Calculated properties

We ran r2SCAN on CoMn3 (P4/mmm) and found that its μ_Co is 1.56 μ_B.
We ran r2SCAN on SnZnZrMg (Pmmm) and found that its G is 57.8 GPa, its E is 142 GPa, its Poisson's ratio is 0.23, its density is 6.36 g/cm^3, its K is 85.2 GPa and its universal anisotropy is 0.10.
When Nb3Ta4 (R-3m) is calculated with r2SCAN, the mean Bader basin volume V_Bader of Ta is 18.8 Å^3 and the mean Bader basin volume V_Bader of Nb is 17.1 Å^3.
When BaCuF5 (Imma) is calculated with HSE06, the calculated E_g (direct) is 3.52 eV.
We ran r2SCAN on SnCu2Y (P63/mmc) and found that its shortest Cu–Cu bond length is 2.66 Å, its first-neighbor distance r(Cu–Sn) is 2.69 Å and its first-neighbor distance r(Y–Cu) is 2.88 Å.
We ran r2SCAN on TaBa2O3N (Cmcm) and found that its bulk modulus is 117 GPa.
When Sn2Ir2Y (P4/nmm) is calculated with r2SCAN, the real part ε_1 of the complex permittivity for 633 nm light is 1.2 and the dielectric loss factor ε″ at 633 nm wavelength is 16.
We ran r2SCAN on GaZnCa (Pnma) and found that its mean ε2 over 800–2500 nm (interband only, no Drude term) is 26.
We ran r2SCAN on In3Y2 (Cmce) and found that its electron occupation of the 4d subshell per yttrium atom is 2.0, its band center ε_4d − E_F of occupied Y states is -1.50 eV, its electron occupation of the 5s subshell per indium atom is 1.0, its band center ε_5s − E_F of occupied In states is -5.87 eV, its electron occupation of the 5p subshell per indium atom is 2.3 and its band center ε_5p − E_F of occupied In states is -2.57 eV.
When In9Ag2Sr3 (Immm) is calculated with r2SCAN, the average net Bader charge per Sr atom is 1.35 e, the average net Bader charge per Ag atom is -0.44 e and the average net Bader charge per In atom is -0.35 e.
We ran r2SCAN on Sc3RhPdGa3Ge (P-6) and found that its mean Bader basin volume V_Bader of Sc is 11.3 Å^3, its mean Bader basin volume V_Bader of Rh is 21.6 Å^3, its mean Bader basin volume V_Bader of Pd is 24.3 Å^3, its mean Bader basin volume V_Bader of Ga is 17.0 Å^3 and its mean Bader basin volume V_Bader of Ge is 25.3 Å^3.
When PtRu5Ta6 (Immm) is calculated with r2SCAN, the atomic volume is 16 Å³ per atom.
When Mo3SrBa4O12 (Immm) is calculated with r²SCAN+U, the Sr NQCC (absolute value) is 34.1 MHz and the highest Sr NQR frequency is 5.56 MHz.
When BiRbCs2Cl6 (P21/c) is calculated with r²SCAN+rVV10 shifted to the HSE06 gap, the index of refraction at 589 nm along a principal axis tilted 21° from a is 1.78, the principal refractive index at 589 nm (axis inclined 13° to c) is 1.78 and the refractive index along the b axis at 589 nm is 1.79.
When C10H26Cu3N4O20 (P-1) is calculated with r²SCAN+U+rVV10, the first-neighbor distance r(H–O) is 0.97 Å, the first-neighbor distance r(H–C) is 1.08 Å, the first-neighbor distance r(C–O) is 1.25 Å, the shortest N–N bond length is 1.32 Å, the first-neighbor distance r(N–C) is 1.36 Å and the first-neighbor distance r(N–Cu) is 1.95 Å.
When In8PtLa2 (P4/mmm) is calculated with r2SCAN, the atomic volume is 25 Å³ per atom.